DFT results

## GaAl3N4 (C222), neutral Ga vacancy, under -2.4% of biaxial strain in the (110) plane ({100} on the underlying cubic axes), 32-atom cell
rSCAN results
net spin moment of the cell: 3 μB
largest spin moment on one atom: 0.491 μB

## Ga2SeS (P-6m2), neutral Se-on-Ga antisite (next to 1 Ga and 3 S), 32-atom cell
LDA results
net spin moment of the cell: 0.979 μB
largest spin moment on one atom: 0.441 μB

## rhombohedral LaYSc2O6 (R3), V_Sc^0 defect (site 1 of 2), 30-atom host supercell
PBEsol results
net spin moment of the cell: 2.999 μB
largest spin moment on one atom: 0.457 μB

## monoclinic NaOH, V_H^0 defect, 24-atom host supercell
r2SCAN results
net spin moment of the cell: 1 μB
largest spin moment on one atom: 0.716 μB

## MnS (I-4m2), Bi substituting for Mn, 1 in 16
r2SCAN results
net spin moment of the cell: 4 μB
largest spin moment on one atom: 4.129 μB

## SiGe2N4 (P21/m), neutral N vacancy (site 3 of 4), 28-atom cell
PBEsol results
remark: doubtful
net spin moment of the cell: 0.333 μB
largest spin moment on one atom: 0.050 μB

## Mg2SeTe (Pmn21), As substituting for Te, 1 in 8
r2SCAN results
net spin moment of the cell: 0.999 μB
largest spin moment on one atom: 0.297 μB

## trigonal GaIn3N4 (P3m1), C_N defect (site 3 of 4), C doping level: 25%
PBE results
remark: doubtful
net spin moment of the cell: 0.196 μB
largest spin moment on one atom: 0.052 μB

## graphite (C) (P6_3/mmc), V_C^0 defect (site 1 of 2), 48-atom host supercell
SCC-DFTB+LJ (tight binding) results
remark: doubtful: the moment doesn't fit the electron count, so bands are partly filled on this k-mesh
net spin moment of the cell: 2.123 μB
largest spin moment on one atom: 0.514 μB

## cubic Li3As (Fm-3m), V_Li^0 defect (next to 8 Li), 64-atom host supercell
HSEsol results
remark: doubtful
net spin moment of the cell: 1 μB

## rhombohedral Mn2ZrTiO6 (R3), Mn_Ti^0 defect, 40-atom host supercell
PBEsol results
net spin moment of the cell: 3 μB
largest spin moment on one atom: 3.945 μB

## triclinic MgSiO3 (P-1), Cu_Mg defect, 1/6 substitution
r2SCAN results
net spin moment of the cell: 1 μB
largest spin moment on one atom: 0.700 μB